compound	case	method	remark	result
bis(1-dimethylamino-2-propoxo)copper adsorbed on bare Cu(111)	coverage 0.67 per nm², intact	rev-vdW-DF2	the same calculation in r2SCAN+rVV10 missed its lab check; partly dissociated, with a bond stretched by over 18%	adsorption energy (negative if bound) -2.38 eV
the second transition state in the aqueous cleavage of the Si-N bond of Si(NH2)2F-NH2 (a cluster model of silicon nitride) by HF	3 further explicit waters, etchant at 1 mol/L, associative path; at this point: Si-N breaks	B3LYP-D4/C-PCM	-	Si-N distance (bond to the leaving group) 3.089 Å; magnitude of the imaginary frequency 75 cm-1